DFT results

Q: What does r²SCAN give for a neutral W-on-S antisite defect in TaW3S2Se6 in Pmm2 (24 atoms per supercell, pure elements as reference) (remark: doubtful: it includes the strain energy of another functional's geometry)?
A: The defect formation enthalpy ΔHf is 4.9 eV.

Task: estimate the r²SCAN result for a neutral Ru vacancy in Ti3MoRuCo in P4mm (24 atoms per supercell, pure elements as reference).
Answer: defect formation enthalpy ΔHf 2.5 eV

Task: estimate the LDA result for a neutral Si vacancy in La2Co2Si in R-3m (35 atoms per supercell, pure elements as reference) (remark: doubtful: it includes the strain energy of another functional's geometry).
Answer: defect formation enthalpy ΔHf 3.9 eV

Q: What does SG4 give for a neutral Hf vacancy (next to 4 Se and 2 Te) in HfSeTe in Cm (27 atoms per supercell, pure elements as reference) (remark: doubtful: it includes the strain energy of another functional's geometry)?
A: The defect formation enthalpy ΔHf is 5.5 eV.

Task: estimate the HSE06 result for a neutral Na interstitial in KNa2Ag3P2 in R-3m (32 atoms per supercell, pure elements as reference) (remark: doubtful: it includes the strain energy of another functional's geometry).
Answer: defect formation enthalpy ΔHf 1.3 eV

Task: estimate the r²SCAN result for a neutral Al interstitial in CaAl2Si2 in P63/mmc (30 atoms per supercell, pure elements as reference).
Answer: defect formation enthalpy ΔHf 1.4 eV

Task: estimate the PBEsol result for a neutral Ag vacancy (site 4 of 5) in Ag12Zn3Ga in P4/mmm (32 atoms per supercell, pure elements as reference).
Answer: defect formation enthalpy ΔHf 0.8 eV

Q: What does PBEsol give for a neutral Sr vacancy (5-fold site) in SrRuO3 in C2221 (40-atom cell, from the pure elements)?
A: The defect formation enthalpy ΔHf is 5.6 eV.

Q: What does LDA give for a neutral Pd vacancy in PdCuZn2 in P4/mmm (32 atoms per supercell, pure elements as reference) (remark: doubtful: it includes the strain energy of another functional's geometry)?
A: The defect formation enthalpy ΔHf is 2.4 eV.

Q: What does HSE06 give for a neutral Mo vacancy (site 3 of 5) in ordered W0.5Mo2.5Ir2Pt in Pmm2 (48 atoms per supercell, pure elements as reference) (remark: doubtful: it includes the strain energy of another functional's geometry)?
A: The defect formation enthalpy ΔHf is 4.0 eV.

Task: estimate the PBEsol result for a neutral As-on-Al antisite (site 1 of 2) in Ga3Al4As7 in Imm2 (28-atom cell, from the pure elements).
Answer: defect formation enthalpy ΔHf 2.2 eV

Task: estimate the MACE-MPA-0 (machine-learned potential) result for a neutral Nb vacancy (site 1 of 5) in Nb14MoIn in P4/mmm (32-atom cell, from the pure elements).
Answer: defect formation enthalpy ΔHf 2.5 eV

Q: What does HSE06 give for a neutral interstitial O atom in MoPt2 in Cmcm (Pt-rich limit, 36-atom supercell) (remark: doubtful: it includes the strain energy of another functional's geometry)?
A: The defect formation enthalpy ΔHf is 1.4 eV.

Q: What does PBEsol give for a neutral Ge vacancy in V2Ni9Ge in P4/mmm (48 atoms per supercell, pure elements as reference)?
A: The defect formation enthalpy ΔHf is 1.9 eV.

Task: estimate the PBEsol result for a neutral Ga vacancy (site 2 of 4) in ordered In0.25Ga0.75P0.875As0.125 in Cm (32 atoms per supercell, pure elements as reference).
Answer: defect formation enthalpy ΔHf 3.6 eV

Q: What does r²SCAN give for a neutral interstitial O atom in Heusler ZrAu2In in Fm-3m (32 atoms per supercell, pure elements as reference)?
A: The defect formation enthalpy ΔHf is -1.2 eV.

Q: What does r2SCAN+SOC give for a neutral Al-on-Sb antisite (8-fold site) in Nb2AlSb3 in P-4m2 (24-atom cell, from the pure elements) (remark: doubtful: it includes the strain energy of another functional's geometry)?
A: The defect formation enthalpy ΔHf is 0.0 eV.

Task: estimate the r²SCAN result for a neutral Sb vacancy (site 8 of 8) in ordered In0.625Al0.375Sb in Pm (32 atoms per supercell, pure elements as reference).
Answer: defect formation enthalpy ΔHf 2.6 eV

Task: estimate the OFR2 result for a neutral Zn vacancy in Mg4LaZn in Pmma (24-atom cell, from the pure elements) (remark: doubtful: it includes the strain energy of another functional's geometry).
Answer: defect formation enthalpy ΔHf 0.9 eV

Q: What does GAM give for a neutral Al vacancy (site 1 of 2) in defect chalcopyrite HgAl2S4 (35 atoms per supercell, pure elements as reference) (remark: doubtful: it includes the strain energy of another functional's geometry)?
A: The defect formation enthalpy ΔHf is 5.6 eV.

Task: estimate the r²SCAN result for a neutral Zn-on-Cr antisite defect in MnZnCr4S8 in F-43m (28 atoms per supercell, pure elements as reference).
Answer: defect formation enthalpy ΔHf 2.1 eV

Task: estimate the r2SCAN+SOC result for a neutral Pt vacancy (site 2 of 3) in Pt3B in P2221 (Pt-rich limit, 32-atom supercell) (remark: doubtful: it includes the strain energy of another functional's geometry).
Answer: defect formation enthalpy ΔHf 1.1 eV

Q: What does rev-vdW-DF2 give for a neutral Y-on-Ba antisite defect in Ba2YAg3Bi4 in P-4m2 (30 atoms per supercell, pure elements as reference) (remark: doubtful: it includes the strain energy of another functional's geometry)?
A: The defect formation enthalpy ΔHf is 1.8 eV.

Q: What does PET-OMat-S (machine-learned potential) give for a neutral Hf-on-Y antisite in YHf2N3 in Immm (30-atom cell, from the pure elements)?
A: The defect formation enthalpy ΔHf is 0.1 eV.

Q: What does BEEF-vdW give for a neutral Ag vacancy (next to 11 Ag and 1 Ir) in IrAg8 in I4/mmm (Ir-rich limit, 27-atom supercell) (remark: doubtful: it includes the strain energy of another functional's geometry)?
A: The defect formation enthalpy ΔHf is 0.9 eV.

Task: estimate the PET-OMat-S (machine-learned potential) result for a neutral Si-on-Co antisite in CoIrSi4 in P4/mmm (24-atom cell, from the pure elements).
Answer: defect formation enthalpy ΔHf 2.5 eV

Task: estimate the r2SCAN+SOC result for a neutral N-on-Ga antisite defect in Sc3GaN in Pm-3m (35 atoms per supercell, pure elements as reference) (remark: doubtful: it includes the strain energy of another functional's geometry).
Answer: defect formation enthalpy ΔHf 1.9 eV

Q: What does optB88-vdW give for a neutral Ag-on-Se antisite defect in Pd2AgSe4 in Fd-3m (56 atoms per supercell, pure elements as reference) (remark: doubtful: it includes the strain energy of another functional's geometry)?
A: The defect formation enthalpy ΔHf is 1.2 eV.

Task: estimate the MS1 result for a neutral Ge-on-Cd antisite defect in Na2CdGeO4 in I-4 (40 atoms per supercell, pure elements as reference) (remark: doubtful: it includes the strain energy of another functional's geometry).
Answer: defect formation enthalpy ΔHf 0.7 eV

Q: What does PBEsol give for a neutral Ti-on-Ge antisite defect in Ti6Ge2Si in P31m (54 atoms per supercell, pure elements as reference)?
A: The defect formation enthalpy ΔHf is 3.2 eV.

Q: What does LDA give for a neutral Sn-on-Si antisite defect (3-fold site) in ordered Ge0.5SiSn0.5C in P63mc (36 atoms per supercell, pure elements as reference) (remark: doubtful: it includes the strain energy of another functional's geometry)?
A: The defect formation enthalpy ΔHf is -0.3 eV.

Q: What does PBEsol give for a neutral Pb-on-Cd antisite defect (site 1 of 4) in PbCd2Te3 in P1 (36 atoms per supercell, pure elements as reference)?
A: The defect formation enthalpy ΔHf is 0.5 eV.